DFT results

[PBEsol on HSE06 geometries] m-HfO2, interstitial Ir atom, charge 0, spin 1/2, about C1 symmetry, nucleus: O with 3 Hf at 2.05 to 2.18 Å and 1 Ir at 2.47 Å, 2.47 Å from the atom with the most spin (remark: this charge is never the stable one; the sign means little, as η is near 1): quadrupole coupling eQVzz/h of ¹⁷O = 1.52 MHz
[r²SCAN] MgZnO2 (Pmc21) with W on 12.5% of the Mg sites (2.6×10²¹ cm⁻³), ordered alloy, periodic array of neutral dopants, at the undoped r2SCAN lattice, no spin-orbit coupling (remark: not checked against measurements; the host is distorted throughout the cell; one dopant per cell can't show mixed charge states): number of free carriers per dopant in the host's bands = 0.00
[rev-vdW-DF2] Hf in place of one Si atom 5.4 Å below the Si-terminated C49-TiSi2(021) surface, axes a < c < b (remark: this method missed its lab check on pure metals; the real surface would probably be partly covered by its own adatoms): substitution energy (Hf taken from solid Hf, Si returned to solid Si) = 1.28 eV
[r²SCAN] amorphous Ga-Zn oxide (Ga:Zn = 5:1), Ga atom (neighbours O at 1.85, 1.88, 1.90 and 1.94 Å; nearest metal Ga at 2.87 Å; 3.09 Å from the defect) at interstitial H (charge +1; as a hydroxyl; nearest metals Ga at 2.4 Å, Zn at 2.5 Å, Ga at 3.0 Å, Ga at 3.1 Å and Ga at 3.2 Å) (remark: such values missed their lab check; a learned potential made the glass): quadrupole coupling C_Q of ⁷¹Ga = 32.8 MHz, field-gradient asymmetry η = 0.13
[PBEsol on rescaled r2SCAN geometries] cubic Pd (Fm-3m), vacancy-trapped argon, exposed to Ar at a partial pressure of 1 bar, vacancy population equilibrated, in the absence of compound formation (remark: not checked against measurements; run without spin, though r2SCAN would give the crystal moments): log10 of the solubility in Ar atoms per host atom (100 °C) = -72.4, log10 of the solubility in Ar atoms per host atom (400 °C) = -43.1, log10 of the solubility in Ar atoms per host atom (800 °C) = -29.4
[PBEsol (partly with r2SCAN force constants) + T-matrix and Boltzmann transport] α-Al2O3 (R-3c), Hf replacing Al, defect charge -1, conc. 1E20 cm-3, temp. 300 K, relaxation-time approx., w/o free-carrier scattering (remark: the same calculation in r2SCAN missed its lab check on dopants that give free carriers; the defect's scattering is probably a little low; may not be converged in the phonon mesh): phonon frequency (below which 50% of the heat is carried) = 5.1 THz, phonon mean free path (below which 50% of the heat is carried) = 23 nm
[HISS] diamond cubic Si, substitutional Zn next to an interstitial Co atom, net magnetization 0 μB (q = +1), 1 μB (q = 0) (remark: may be a broken-symmetry spin state; the spin is unsure; such values missed their lab check): emission width at 0 K (electron capture at charge +1) = 0.14 eV
[r2SCAN+rVV10//rev-vdW-DF2] decomposition of surface-bound Al(C2H5)2Cl to surface-bound Al(C2H5)Cl and C2H5 on aluminum-terminated Ni2Al3(10-11) (remark: this method puts whole depositions too far uphill): reaction energy (each species adsorbed separately) = -0.43 eV
[r2SCAN+rVV10 with HSE06 band edges] alpha-As2Se3, Nb replacing As, Wyckoff position 4e, coordinated by 3 Se at 2.43 Å on average: zero phonon line (electron capture at charge +1) = 1.11 eV, relaxation energy (electron capture at charge +1) = 0.28 eV, mean phonon energy (electron capture at charge +1) = 15 meV, classical barrier to nonradiative capture (electron capture at charge +1) = 0.63 eV, emission width at 300 K (electron capture at charge +1) = 0.29 eV
[r²SCAN] 4H-SiC (P63mc), Mg on Si's site next to a vacancy of C, 4H polytype, charge -1, Cs symmetry, local vibrational mode: the 2nd highest of 3, mostly of atoms other than the defect's Mg, in a phonon gap (remark: its lab check passed, but had no case like this): isotope shift of the harmonic wavenumber (¹³C in place of ¹²C at a C 2.12 Å from the defect's Mg) = -5.4 cm-1
[ωB97X-D3(BJ)] gas-phase addition MoO2Cl2 + SiH3N(CH3)2 → MoO(N(CH3)2)(SiH3O)Cl2: Hirshfeld charge on the Mo in the product = 0.88 e, Hirshfeld charge on the Si in the product = 0.36 e
[r²SCAN] diffusion of the Si self-interstitial along the (112)[1-10] symmetric tilt grain boundary in C11b MoSi2 (remark: not checked against measurements): migration barrier in the easiest direction minus the bulk's, plus the segregation energy = -3.25 eV
[HSE06 ΔSCF on r2SCAN+rVV10 geometries] α-cristobalite SiO2(101) with 4.9 single silanols per nm², C atom (in a molecule with no bond to the surface; bonded to 3 H and N) of intact adsorbed MeNHNH2, coverage 0.61 per nm² (remark: not checked against measurements): core-level C 1s binding-energy shift (relative to C bonded to 3 H and N in gaseous MeNHNH2) = 0.31 eV
[HSE06 on r2SCAN geometries] a-Ga-Zn-O (cation ratio Ga:Zn = 1:1), Zn atom (bonded to 4 O; 3.76 Å from the defect) at an O vacancy (charge +2; the missing O was bonded to 1 Ga and 2 Zn; nearest metals Zn at 1.9 Å, Ga at 2.4 Å, Zn at 2.4 Å, Ga at 2.7 Å and Zn at 2.8 Å) (remark: such values missed their lab check; a learned potential made the glass; the sign means little, as η is near 1): quadrupole coupling C_Q of ⁶⁷Zn = -21.3 MHz
[r²SCAN] argutite (GeO2), Al replacing Ge next to an interstitial H atom, charge 0, C1 symmetry, atom: the defect's Al, with 6 O as neighbours: on-site force constant (stiffest axis, with all other atoms held) = 27.6 eV/Å², on-site force constant (middle axis, with all other atoms held) = 18.4 eV/Å², on-site force constant (softest axis, with all other atoms held) = 15.7 eV/Å²
[r2SCAN on HSE06 geometries] wurtzite AlN (P63mc), B on Al's site next to Li on Al's site, charge 0, spin 1, about C1 symmetry, nucleus: Al with 4 N at 1.87 to 1.91 Å, 3.03 Å from the atom with the most spin: quadrupole coupling eQVzz/h of ²⁷Al = 4.72 MHz, net spin on the atom (in its Voronoi cell) = -0.003 electrons